Simulation summary

r²SCAN gives hexagonal lithium barium phosphate (LiBaPO4) (#173) a calculated band gap of 5.33 eV.
r2SCAN+rVV10 predicts that triclinic C32H36FeN4 (#2) has a Vzz(Fe) of 15.0 ×10²¹ V/m² and a Fe quadrupolar asymmetry parameter ηQ of 0.11.
r²SCAN predicts that tetragonal La2Pt4AuGe3 (#115) has a ρλ along the worst axis of 39.6 ×10⁻¹⁶ Ω m².
r²SCAN predicts that AgTiS2 (R-3m) has a Vzz(Ag) of -16.7 ×10²¹ V/m², an Ag quadrupolar asymmetry parameter ηQ of 0.00, a Vzz(Ti) of -3.06 ×10²¹ V/m², a Ti quadrupolar asymmetry parameter ηQ of 0.00, an absolute value of eQV_zz/h at the titanium nucleus of 18.3 MHz and a position of the highest-frequency peak in the titanium NQR spectrum of 3.92 MHz.